hydroxylated (1̄11) face of monoclinic-phase HfO₂ bearing 2.3 terminal and 2.3 bridging OH groups per square nanometer, C atom (bonded to 3 H and C; one of 2 alike) of intact adsorbed AlMe2(OiPr), adsorption density 0.76 nm⁻² by PBEsol ΔSCF on r2SCAN+rVV10 geometries (remark: its lab check passed, but had no case like this) → C 1s core-electron binding energy (CEBE) from the adsorbate-free substrate's vacuum level on a scale anchored to one measured line 289.36 eV
bare Si(100), with buckled dimers (p(2×2)), C atom (bonded to H, 2 C and Zr; one of 5 alike) of intact adsorbed ZrCp(NMe2)3, coverage 0.85 per nm² by PBEsol ΔSCF on r2SCAN+rVV10 geometries (remark: its lab check passed, but had no case like this; partly dissociated, with a bond stretched by over 18%; less sure, as electrons probably drifted into a level that the hole pulls down) → C 1s core-electron binding energy (CEBE) from the adsorbate-free substrate's vacuum level on a scale anchored to one measured line 290.28 eV
gaseous dimethylzinc (ZnMe2), C atom (bonded to 3 H and Zn; one of 2 alike), free molecule by HSE06 ΔSCF on r2SCAN+rVV10 geometries (remark: its lab check passed, but lacked some of these elements) → carbon 1s ionisation energy referred to the vacuum level and calibrated against one measured line 289.55 eV, C 1s core-level shift with respect to C bound to 4 H atoms in gaseous CH₄ -1.29 eV
pristine Mo(110), C atom (bonded to H, O and C, and to Mo of the surface) of intact adsorbed benzaldehyde, adsorption density 0.89 nm⁻² by RPBE ΔSCF on r2SCAN+rVV10 geometries (remark: its lab check passed, but had no case like this) → C 1s binding energy (referenced to the Fermi level, calibrated to one measured line) 285.69 eV
low-cristobalite SiO₂ (101) facet terminated by single silanols at 4.9/nm², C atom (in C11H24N3Zr; bonded to 3 H and N; one of 6 alike) of reacted ZrCp(NMe2)3 (turned into C11H24N3Zr (with H from the slab, on O)), adsorption density 0.61 nm⁻² by r2SCAN ΔSCF on r2SCAN+rVV10 geometries (remark: its lab check passed, but had no case like this; other products may be lower) → C 1s core-electron binding energy (CEBE) from the adsorbate-free substrate's vacuum level on a scale anchored to one measured line 291.10 eV
pristine Ru(0001), C atom (in CH3S; bonded to 3 H and S) of reacted MeSH (split into CH3S (on Ru) and H (on Ru)), adsorption density 0.99 nm⁻² by RPBE ΔSCF on r2SCAN+rVV10 geometries (remark: its lab check passed, but had no case like this; other products may be lower) → C 1s binding energy (referenced to the Fermi level, calibrated to one measured line) 284.89 eV
hydroxylated α-Al₂O₃(0001) (15.3 bridging OH/nm²), C atom (bonded to 3 H and B; one of 3 alike) of intact adsorbed BMe3, adsorption density 0.73 nm⁻² by PBEsol ΔSCF on r2SCAN+rVV10 geometries (remark: its lab check passed, but had no case like this) → C 1s core-electron binding energy (CEBE) from the adsorbate-free substrate's vacuum level on a scale anchored to one measured line 287.97 eV
clean (100)-oriented TiN surface, C atom (in C5H2F5O2; bonded to 2 C and O; one of 2 alike) of reacted hexafluoroacetylacetone (enol) (split into C5H2F5O2 (on Ti) and F (on Ti)), adsorption density 0.86 nm⁻² by PBEsol ΔSCF on r2SCAN+rVV10 geometries (remark: its lab check passed, but had no case like this; other products may be lower) → C 1s binding energy (referenced to the Fermi level, calibrated to one measured line) 286.97 eV
pristine W(110), C atom (bonded to H and 2 C, and to W of the surface; C-C 1.45 to 1.46 Å, C-surface W 2.19 Å; one of 2 alike) of intact adsorbed pyridine, adsorption density 0.88 nm⁻² by r2SCAN ΔSCF on r2SCAN+rVV10 geometries (remark: its lab check passed, but had no case like this) → C 1s binding energy (referenced to the Fermi level, calibrated to one measured line) 283.95 eV
clean (110)-oriented RuAl surface, C atom (bonded to O and Co; one of 3 alike) of intact adsorbed dicobalt hexacarbonyl tert-butylacetylene, adsorption density 1.00 nm⁻² by r2SCAN ΔSCF on r2SCAN+rVV10 geometries (remark: its lab check passed, but had no case like this; at best metastable, as a reacted form is lower) → C 1s binding energy (referenced to the Fermi level, calibrated to one measured line) 286.37 eV
clean (0001) surface of β-Si₃N₄, C atom (bonded to H and 2 C) of intact adsorbed aniline, adsorption density 0.67 nm⁻² by HSE06 ΔSCF on r2SCAN+rVV10 geometries (remark: its lab check passed, but had no case like this; the surface is metastable, as it has a lower form) → C 1s core-electron binding energy (CEBE) from the adsorbate-free substrate's vacuum level on a scale anchored to one measured line 290.66 eV
gaseous 4-methylamino-3-penten-2-one (Hacnac), C atom (bonded to N and 2 C), isolated molecule by HSE06 ΔSCF on r2SCAN+rVV10 geometries → carbon 1s ionisation energy referred to the vacuum level and calibrated against one measured line 291.92 eV, C 1s core-level shift with respect to C bound to 4 H atoms in gaseous CH₄ 1.08 eV
Ir(111)-(2×2)-O (θ = 1/4, fcc sites), C atom (bonded to 3 H and N; one of 8 alike) of intact adsorbed Hf(NMe2)4, adsorption density 0.98 nm⁻² by r2SCAN ΔSCF on r2SCAN+rVV10 geometries (remark: its lab check passed, but had no case like this) → C 1s binding energy (referenced to the Fermi level, calibrated to one measured line) 284.37 eV
bare (101) surface of anatase TiO₂, C atom (in C2H6N; bonded to 3 H and N; one of 2 alike) of the adsorbed product of the step Hf(NMe2)4 → Hf(NMe2)3* + NMe2*, adsorption density 0.86 nm⁻² by PBEsol ΔSCF on r2SCAN+rVV10 geometries (remark: its lab check passed, but had no case like this; the product may have lower forms) → C 1s core-electron binding energy (CEBE) from the adsorbate-free substrate's vacuum level on a scale anchored to one measured line 290.49 eV